PBE predicts that InAl2N3 (Cc) (-0.75% biaxial strain in the (001) plane) has a hole effective mass (harmonic mean over directions) of 0.742 mₑ. vdW-DF-cx gives a 2D sheet of Pt$_2$SnS$_2$Te$_3$Se (uniaxial strain of +2.4% parallel to the shortest primitive vector, no Poisson relaxation) a hole effective mass (harmonic mean over directions) of 0.872 mₑ.